Computed values

PBEsol gives a slab model of the (110) surface of CrMnIrSi (with a thickness of about 8 Å) (remark: doubtful) a magnetic moment of 0.3 Bohr magnetons per atom.